- orthorhombic PbS (lead sulphide) (space group Pnma, #62), temperature: 300 K: r2SCAN+rVV10 κph 1.8 W m-1 K-1, lattice contribution to thermal conductivity in the isotopically pure limit 1.8 W m-1 K-1, κph with boundary scattering for 100 nm grains 1.5 W m-1 K-1, phononic thermal diffusivity 1.2 mm²/s, heat capacity at constant volume (Cv) 1.52 MJ/(m³ K), specific-heat-weighted anharmonic phonon linewidth in percent of frequency 5.2 [expt.: PbS (galena, Fm-3m): thermal conductivity 2.3 W/(m K)]
- trigonal ZrSrTeO₆ (space group P312, #149), temperature: 600 K: r²SCAN κ_lat (a axis) 3.0 W m-1 K-1, κ_lat (b axis) 3.0 W m-1 K-1, lattice thermal conductivity along [001] 1.8 W m-1 K-1
- trigonal magnesium beryllium phosphide (MgBe₂P₂) (space group P3̄m1, #164), temperature: 300 K: r²SCAN κph 13 W m-1 K-1, lattice contribution to thermal conductivity in the isotopically pure limit 14 W m-1 K-1, κph with boundary scattering for 100 nm grains 9.9 W m-1 K-1, phononic thermal diffusivity 5.8 mm²/s, heat capacity at constant volume (Cv) 2.32 MJ/(m³ K), specific-heat-weighted anharmonic phonon linewidth in percent of frequency 1.1
- monoclinic Cd₃Te₂Se (space group Cc, #9), temperature: 300 K: r2SCAN+rVV10 κph 3.4 W m-1 K-1, lattice contribution to thermal conductivity in the isotopically pure limit 3.4 W m-1 K-1, κph with boundary scattering for 100 nm grains 1.6 W m-1 K-1, phononic thermal diffusivity 2.8 mm²/s, heat capacity at constant volume (Cv) 1.24 MJ/(m³ K), specific-heat-weighted anharmonic phonon linewidth in percent of frequency 3.5
- rhombohedral ordered In₁.₅Al₀.₅O₃ (space group R3̄, #148), temperature: 300 K: r²SCAN κ_lat (a axis) 14 W m-1 K-1, κ_lat (b axis) 14 W m-1 K-1, lattice thermal conductivity along [001] 11 W m-1 K-1
- orthorhombic barium yttrium indium oxide (Ba₂YInO₅) (space group Cmc2₁, #36), temperature: 600 K: r²SCAN κ_lat (a axis) 2.1 W m-1 K-1, κ_lat (b axis) 1.2 W m-1 K-1, lattice thermal conductivity along [001] 1.0 W m-1 K-1
- hexagonal sodium calcium gallium phosphide (Na₃Ca₃GaP₄) (space group P6₃mc, #186), temperature: 600 K: r²SCAN κ_lat (a axis) 1.1 W m-1 K-1, κ_lat (b axis) 1.1 W m-1 K-1, lattice thermal conductivity along [001] 1.2 W m-1 K-1
- monoclinic lanthanum silver tin selenide (LaAgSnSe₃) (space group P2₁/m, #11), temperature: 300 K: r2SCAN+rVV10 κph 0.81 W m-1 K-1, lattice contribution to thermal conductivity in the isotopically pure limit 0.81 W m-1 K-1, κph with boundary scattering for 100 nm grains 0.69 W m-1 K-1, phononic thermal diffusivity 0.54 mm²/s, heat capacity at constant volume (Cv) 1.51 MJ/(m³ K), specific-heat-weighted anharmonic phonon linewidth in percent of frequency 6.7